tetragonal Nb₂Ni₅Cu (space group P4/mmm, tetragonal), (112) facet, slab: large by r²SCAN → adsorption energy of H by r2SCAN -0.89 eV, adsorption energy of N by r2SCAN -1.09 eV, adsorption energy of H less that of N by r2SCAN 0.20 eV
trigonal Ti₉O₂N₄ (space group P3̄c1, trigonal), (112̄3) facet by r²SCAN → adsorption energy of H by r2SCAN -1.19 eV